Calculated properties

a-SiO2 with an OH site density of 4.1 sites/nm², reaction O-H* + Hf(MeCp)2Me(OMe) → O-Hf(MeCp)2Me* + MeOH (Hf(MeCp)2Me(OMe) = methoxo(methyl)bis(methylcyclopentadienyl)hafnium) at a full inhibitor layer of trimethoxy(propyl)silane (bound by Si(nPr)(OMe)3 + H* → SiC5H13O2* + CH4O; 2.8 per nm²), less one molecule per cell,, surface cell area 1.45 nm², p = 10 Pa; transition-state theory on HSE06-D3(BJ)//r2SCAN+rVV10 (remark: not checked against measurements; one patch of a glass that a learned potential made; the slab has a lower form; with estimated vibrations); activation energy of the reaction from the adsorbed state, from the local Arrhenius slope at 250 °C: 0.92 eV; decadic logarithm of the rate coefficient in s⁻¹ for reaction out of the adsorbed state at 250 °C: 1.2; log10 of the reaction probability at 250 °C: -9.9
bare Ru(0001) surface, reaction Ru(tmm)(CO)3 → Ru(tmm)(CO)2* + CO* (Ru(tmm)(CO)3 = tricarbonyl(trimethylenemethane)ruthenium) at a full inhibitor layer of 3-hexyne (bound by hexyne → C6H9* + ½ H2; 3.2 per nm²), less one molecule per cell,, surface cell area 1.57 nm², p = 10 Pa; transition-state theory on rev-vdW-DF2//r2SCAN+rVV10 (remark: not checked against measurements; from a constrained structure, not a true saddle; the inhibitors move aside, over an unknown barrier; the top may be a constrained point on the way into the layer; with estimated vibrations); activation energy of the reaction from the adsorbed state, from the local Arrhenius slope at 250 °C: 1.43 eV; decadic logarithm of the rate coefficient in s⁻¹ for reaction out of the adsorbed state at 250 °C: -0.9; log10(k_rev/s⁻¹) at 250 °C: -14.1; log10 of the reaction probability at 250 °C: -15.8
amorphous Si3N4 with surface densities of 4.3 NH2 and 4.3 NH per nm², reaction N-H* + TiCl4 → N-TiCl3* + HCl at a full inhibitor layer of acetic acid (bound by AcOH + NH2* → C2H3O2* + NH3; 4.3 per nm²), surface cell area 1.16 nm², p = 10 Pa; transition-state theory on optB88-vdW//r2SCAN+rVV10 (remark: not checked against measurements; its edge-sharing tetrahedra may be unusually reactive; one patch of a glass that a learned potential made; the slab has a lower form; with estimated vibrations); activation energy of the reaction from the adsorbed state, from the local Arrhenius slope at 250 °C: 1.30 eV; decadic logarithm of the rate coefficient in s⁻¹ for reaction out of the adsorbed state at 250 °C: 0.5; log10(k_rev/s⁻¹) at 250 °C: 8.8; log10 of the reaction probability at 250 °C: -6.7
a-HfO2 with an OH site density of 6.7 sites/nm², reaction O-H* + Ru(C6H6)(chd) → O-Ru(C6H6)(chd·H)* (Ru(C6H6)(chd) = (benzene)(1,3-cyclohexadiene)ruthenium), surface cell area 1.19 nm², p = 10 Pa; transition-state theory on HSE06-D3(BJ)//r2SCAN+rVV10 (remark: r2SCAN+rVV10 missed its lab check on sticking probabilities; a lower path may exist; one patch of a glass that a learned potential made); activation energy of the reaction from the adsorbed state, from the local Arrhenius slope at 250 °C: 1.41 eV; decadic logarithm of the rate coefficient in s⁻¹ for reaction out of the adsorbed state at 250 °C: -2.1; log10(k_rev/s⁻¹) at 250 °C: 7.4; log₁₀ of the forward reaction rate per surface site (s⁻¹) at 250 °C, back reaction ignored: -2.4
bare W(110), reaction HfCp2Cl2 → C10H9Cl2Hf* + H* (by C-H scission; HfCp2Cl2 = dichlorobis(cyclopentadienyl)hafnium) at a full inhibitor layer of butanethiol (bound by BuSH → C4H9* + S* + ½ H2; 2.7 per nm²), 1.48 nm² cell, gas at 10 Pa; transition-state theory on rev-vdW-DF2//r2SCAN+rVV10 (remark: not checked against measurements; the inhibitors move aside, over an unknown barrier; with estimated vibrations); activation energy of the reaction from the adsorbed state, from the local Arrhenius slope at 250 °C: 1.57 eV; decadic logarithm of the rate coefficient in s⁻¹ for reaction out of the adsorbed state at 250 °C: -3.1; log10(k_rev/s⁻¹) at 250 °C: 6.0; log10 of the reaction probability at 250 °C: -14.3
a-Al2O3 with an OH site density of 7.2 sites/nm², reaction [CH3S]* + MoO2Cl2 → Cl* + [CH3S]MoO2Cl at a full inhibitor layer of methanethiol (bound by MeSH + OH* → CH3S* + H2O; 4.5 per nm²), surface cell area 1.11 nm², p = 10 Pa; transition-state theory on optB88-vdW//r2SCAN+rVV10 (remark: not checked against measurements; an unconfirmed saddle; one patch of a glass that a learned potential made; the slab has a lower form; with estimated vibrations); activation energy of the reaction from the adsorbed state, from the local Arrhenius slope at 400 °C: 0.78 eV; decadic logarithm of the rate coefficient in s⁻¹ for reaction out of the adsorbed state at 400 °C: 7.4; log10(k_rev/s⁻¹) at 400 °C: 8.0; log10 of the reaction probability at 400 °C: -2.3
bare Cu(111), reaction [C2H5O]* + MoO2Cl2 → Cl* + [C2H5O]MoO2Cl at a full inhibitor layer of ethanol (bound by EtOH → C2H5O* + ½ H2; 4.7 per nm²), 1.48 nm² cell, gas at 10 Pa; transition-state theory on r2SCAN+rVV10 (remark: not checked against measurements; a higher saddle may lie on the way; with estimated vibrations); activation energy of the reaction from the adsorbed state, from the local Arrhenius slope at 400 °C: 0.77 eV; log10 of the pre-exponential factor for the reaction from the adsorbed state in s⁻¹ at 400 °C: 13.2; decadic logarithm of the rate coefficient in s⁻¹ for reaction out of the adsorbed state at 400 °C: 7.4; log10(k_rev/s⁻¹) at 400 °C: 11.5; log10 of the reaction probability at 400 °C: 0.0
clean TiN(100), reaction [C4H9S]* + MoCp2H2 → H* + [C4H9S]MoH(C5H5)2 (MoCp2H2 = bis(cyclopentadienyl)dihydridomolybdenum) at a full inhibitor layer of butanethiol (bound by BuSH → C4H9S* + ½ H2; 5.6 per nm²), surface cell area 1.78 nm², p = 10 Pa; transition-state theory on r2SCAN+rVV10 (remark: not checked against measurements; from a constrained structure, not a true saddle; the reference layer relaxed to a lower form; with estimated vibrations); activation energy of the reaction from the adsorbed state, from the local Arrhenius slope at 250 °C: 4.44 eV; log10 of the pre-exponential factor for the reaction from the adsorbed state in s⁻¹ at 250 °C: 12.3; decadic logarithm of the rate coefficient in s⁻¹ for reaction out of the adsorbed state at 250 °C: -30.5; log10 of the reaction probability at 250 °C: -44.9